The reaction Ga-O + CH3OH → Ga-OCH3 + H-O of one molecule with one Ga-O bond in non-crystalline InGaZnO4 (at one 1.91 Å bond picked for a low transition state, with the attacked Ga bonded to 5 O, and the leaving O to 2 Ga and 1 In at angles of 104° and 105° to the bond) was studied in r²SCAN+rVV10 (remark: a learned potential made the glass; other bonds change too; rough, as the saddle's unstable mode wasn't resolved), where its zero-point energy correction to the transition-state energy relative to the free gas and the empty glass equals 0.04 eV. The reaction Pt(MeCp)Me3 → Pt(MeCp)Me2* + Me* (dissociative adsorption) on pristine W(110) surface (1.13 nm² cell) was studied in r²SCAN+rVV10 (remark: crowded by its periodic images), where its ZPE correction to the apparent activation barrier, measured from the separated reactants equals -0.08 eV. The etch step PF3(g) → F (on 1 Si) + PF2 (on 1 N and 1 Si) (PF3 breaking its P-F bond) on bare β-Si3N4(0001) (1.50 nm² cell) was studied in r²SCAN+rVV10 (remark: the saddle covers only a later part of the step; the surface is metastable, as it has a lower form), where its change in zero-point energy from the separated reactants to the transition state equals 0.07 eV.